Computed values

| crystal | space group | case | theory | remark | result |
|---|---|---|---|---|---|
| amorphous 1:2:1 indium-gallium-zinc oxide | - | O atom (bonded to 1 In and 2 Ga; 2.73 Å from the defect) at an O vacancy holding one H (charge -1; as H on metal; the missing O was bonded to 1 In, 2 Ga and 1 Zn; nearest metals Zn at 1.8 Å, In at 2.2 Å, Ga at 2.4 Å, Ga at 3.1 Å and Zn at 3.4 Å) | HSE06 on r2SCAN geometries | such values missed their lab check; a learned potential made the glass; it may ionize in a larger cell; metals trap two of the electrons, and in HSE06 such forms are almost never as stable as charge +1 | quadrupole coupling C_Q of ¹⁷O 5.58 MHz |
| a-InGaZnO4 obtained at a quenching rate of 3 K ps⁻¹ | - | O atom (bonded to 1 In, 1 Ga and 1 Zn; 2.79 Å from the defect) at an O vacancy (charge +2; the missing O was bonded to 1 In, 1 Ga and 2 Zn; nearest metals Zn at 2.1 Å, Zn at 2.2 Å, Ga at 2.2 Å, In at 2.3 Å and Ga at 2.9 Å) | HSE06 on r2SCAN geometries | such values missed their lab check; a learned potential made the glass | quadrupole coupling C_Q of ¹⁷O 6.22 MHz |
| W(001)/Hf0.5Zr0.5O2 (orthorhombic)/W(001) + 6.0 O/nm² | - | added F atom (bonded to 2 Hf at 2.23 to 2.45 Å and 1 W at 2.31 Å; 1.9 Å into the orthorhombic Hf0.5Zr0.5O2 from the electrode's outer plane that the polarization points away from) at F on O's site (1.9 Å into the orthorhombic Hf0.5Zr0.5O2 from the electrode's outer plane that the polarization points away from) in a stack | r²SCAN | one small model of the interface; the stack has a lower, rebuilt form | Bader charge of F (ground state) -0.82 e; gain of electrons on the atom with a core hole (in the bands within about 1 eV of the Fermi level) 0.00 |
| gaseous GeFCl2 | - | name: dichlorofluorogermyl radical | ωB97X-D3(BJ) | - | Hirshfeld charge on the Ge atom 0.46 e; Hirshfeld charge on the F atom -0.22 e; Hirshfeld charge on each Cl atom -0.12 e; Hirshfeld spin population on the Ge atom 0.61; Hirshfeld spin population on the F atom 0.08; Hirshfeld spin population on each Cl atom 0.15 |
| gas-phase silylation Ir(acac)(CO)2 + SiH2Cl2 → Ir(SiHCl2)(CO)2 + Hacac | - | Hacac: acetylacetone (enol), acac: acetylacetonate | PBE0-D3(BJ)//ωB97X-D3(BJ) | not checked against measurements | reaction enthalpy at 298 K 97.0 kJ/mol |
| hexagonal LaPPd | P6_3/mmc | cell and coordinates from the r²SCAN meta-GGA | r2SCAN + SOC | - | product ρλ of resistivity and mean free path (constant mean free path, along a) 53.2 ×10⁻¹⁶ Ω m²; product ρλ of resistivity and mean free path (constant mean free path, along c) 156 ×10⁻¹⁶ Ω m²; product ρλ of resistivity and mean free path (constant mean free path, from the conductivity's mean over directions) 68.2 ×10⁻¹⁶ Ω m² |
| Ru | P63/mmc | free-standing 0.64 nm thick (0001) film, 3 atomic layers, with 7.9 Cl atoms/nm² adsorbed in an ordered layer on the top face, 300 K, current along [11-20] | PBEsol on rescaled r2SCAN geometries | not checked against measurements; the adsorbed atoms are so close that they probably repel and overlap | ballistic conductance per width (Fermi level shifted by -0.2 eV) 11.0 G₀/nm; ballistic conductance per width (Fermi level shifted by -0.1 eV) 11.8 G₀/nm; ballistic conductance per width (Fermi level shifted by +0.1 eV) 12.1 G₀/nm; ballistic conductance per width (Fermi level shifted by +0.2 eV) 12.3 G₀/nm |
| α-In2Se3-type monolayer of Ga2S3 in its polar form | - | the polar form is taken with its fourfold metal below and sixfold above, doped by two symmetric gates, carriers at 300 K, atoms held fixed, steps are vacuum above minus below, each extrapolated to the plane midway between the outermost atoms | PBEsol | not checked against measurements | electrostatic potential step with 10×10¹³ holes per cm² -1223.9 mV; electrostatic potential step with 3×10¹³ holes per cm² -1404.3 mV; electrostatic potential step with 1×10¹³ holes per cm² -1453.8 mV; electrostatic potential step with no carriers -1478.0 mV; electrostatic potential step with 1×10¹³ electrons per cm² -1472.2 mV; electrostatic potential step with 3×10¹³ electrons per cm² -1462.1 mV |
| tBuOH adsorbed on bare NiSi(010), in the setting Pnma, whose b is the shortest axis | - | coverage 0.89 × 10¹⁴ cm⁻², molecular state | r2SCAN+rVV10 | the thin slab distorts; the surface is metastable, as it has a lower form | deformation energy of the surface 0.06 eV; deformation energy of the adsorbate 0.18 eV; interaction energy of the deformed adsorbate and surface -1.57 eV; nonlocal dispersion term of the adsorption energy -0.40 eV |
| gas-phase reaction Hf(NMe2)3(O2CH) → Hf(NMe2)3 + O2CH | - | - | a collision-limit estimate on r2SCAN-D4//PBE0-D3(BJ) | not checked against measurements; the functionals disagree widely | log10 of an upper bound on the high-pressure rate constant in s⁻¹ (200 °C) -38.5; log10 of an upper bound on the high-pressure rate constant in s⁻¹ (300 °C) -28.4; log10 of an upper bound on the high-pressure rate constant in s⁻¹ (400 °C) -21.3 |
| gaseous WOCl4(NCMe) | - | NCMe: acetonitrile | PBE0-D3(BJ) | - | W-O distance (centre to ligand) 1.667 Å; W-Cl distance (centre to ligand) 2.304 Å; W-N distance (centre to ligand) 2.398 Å; intrinsic atomic orbital charge on the central W 1.54 e; Bader charge on the central W 2.74 e |
| amorphous Hf2Si2O5N2 | - | reaction Si-N + NH3 → Si-NH2 + H-N of one molecule with one Si-N bond, at one 1.7 Å bond picked as typical, with the attacked Si bonded to 2 O and 2 N, and the leaving N to 3 Si at angles of 122° and 123° to the bond | r2SCAN+rVV10 | a learned potential made the glass; rough, as the saddle's unstable mode wasn't resolved; the attacked bond doesn't fully break; a higher saddle may lie on the way | zero-point correction to the transition-state energy (relative to the free gas and the empty glass) 0.02 eV |
| AlBr3-adsorbed α-cristobalite SiO2 (101) surface, 4.9 single silanol groups/nm² | - | coverage 0.61 × 10¹⁴ cm⁻², molecular state | HSE06-D3//r2SCAN+rVV10 | the same calculation in r2SCAN+rVV10 missed its lab check; counts from the monomer, though the vapour can be largely dimers | adsorption energy (negative if bound) -1.79 eV |
| the gas-phase oxidative addition Co(CH2CHCH2)(CO)2 + Si2H6 → Co(CH2CHCH2)(SiH3)2(CO)2 | - | - | PBE0-D3(BJ)//ωB97X-D3(BJ) | the same calculation in ωB97M-V missed its lab check on activation energies | activation enthalpy at 298 K (from separated reactants, singlet path) 25.9 kJ/mol |
| the gas-phase reaction Ir(cod)Cp → IrCp + cod | - | cod: 1,5-cyclooctadiene | optB88-vdW//PBE0-D3(BJ) | not checked against measurements | reaction enthalpy at 298 K 479.1 kJ/mol |
| Bi-doped, O-deficient tetragonal ZrO2 (P42/nmc) with Bi on 6.25% of cation sites and compensating vacancies on 1.56% of O sites | - | relaxed lattice parameters and positions (zero stress), one Zr30Bi2O63 SQS, no configurational averaging | r2SCAN+rVV10 | not checked against measurements | mean optical permittivity 5.20 |
| otherwise pristine 2×1-reconstructed silicon (001) surface | - | band of the Si-H stretch of SiH bonded to Ge and two Si (one mode per cell) at the reacting site after the step SiH2* → SiH* + H* (bridging neighbouring atoms of two dimers in one row (Si and Ge)), slab model with a cell area of 2.4 nm² | r2SCAN+rVV10 | not checked against measurements; this method's intensities are noisy on Si and Ge, and weak ones by twofold or more; the product may have lower forms | infrared intensity (per cell, field normal to the surface) 3.5 km/mol |
| Si_db (back-bonded to two Si and one O) in the vicinity of the interface of HfO2/SiO2 on a Si(001) substrate (model no. 2) | - | 0.5 Å into the Si from interface 1, the upper (001) face of Si against SiO2, total charge +1, reaction: Si-H + H on an anion → bare Si + H2 | r²SCAN | one path at one site in one model; the same calculation in HSE06 missed its lab check | reverse barrier 0.73 eV |
| amorphous InGaO_x (In/Ga = 3/1) | - | Ga atom (neighbours O at 1.83, 1.89, 1.89 and 2.06 Å; nearest metal In at 2.96 Å; 1.69 Å from the defect) at an O vacancy (charge +1; the missing O was bonded to 3 In and 1 Ga; nearest metals Ga at 1.7 Å, In at 1.9 Å, In at 2.4 Å, In at 3.2 Å and Ga at 3.4 Å) | r²SCAN | a learned potential made the glass; it may ionize in a larger cell; this form is never the stable one in HSE06 | net s spin on the atom (in its PAW sphere) 0.041 electrons; net p spin on the atom (in its PAW sphere) 0.046 electrons; net d spin on the atom (in its PAW sphere) 0.010 electrons |
| Pbca-phase Hf0.5Zr0.5O2:Sc (Sc on 6.25% of cation sites) with compensating vacancies on 1.56% and further uncompensated vacancies on 3.12% of O sites | - | relaxed lattice parameters and positions (zero stress), one Hf15Zr15Sc2O61 SQS, no configurational averaging | HSE06 on r2SCAN+rVV10 geometries | not checked against measurements | energy relative to the polar Pca21 phase -5.8 meV per formula unit |
| first transition state in the aqueous oxidation of the Si-Sn bond of Si(OH)3-SnH3 (a cluster model of SiGeSn) by H2O2 | - | 3 further explicit waters, etchant at 1 mol/L, multistep oxidation; at this point: Si-O forms | B3LYP-D4/C-PCM | the vibrations don't confirm a saddle | Si-Sn distance (bond to the leaving group) 2.582 Å; magnitude of the imaginary frequency 24 cm-1; Si-O distance (forming bond) 2.166 Å; angle between the forming bond and the bond to the leaving group 82 degrees |
| decomposition of surface-bound IrCl2 to surface-bound IrCl and chlorine adatom on Ir(111) | - | - | rev-vdW-DF2 | - | Ir-Cl distance in the transition state (breaking bond) 3.67 Å; magnitude of the transition state's imaginary frequency (rigid slab) 36 cm-1; net Bader charge on the adsorbate in the transition state -0.45 e; zero-point correction to the forward barrier -0.01 eV |
| reaction of [Co(H2O)6]²⁺ with C5H8NO2⁻ in water to give [Co(C5H8NO2)(H2O)4]⁺ and 2 H2O | - | ligand, in any protonation state: L-prolinate | r2SCAN-D4/SMD//B3LYP-D4 with no outer waters | the same calculation in ωB97M-V/SMD missed its lab check; the method's mean absolute error on like measurements is 8.8 log units | log10 of the binding constant at 25 °C 13.1 |
| Ru_6 on clean monoclinic HfO2(-111) | - | unreacted on the surface | rev-vdW-DF2 | the same calculation in r2SCAN+rVV10 missed its lab check | energy of the heaped or upright form less the flat-lying form -1.69 eV |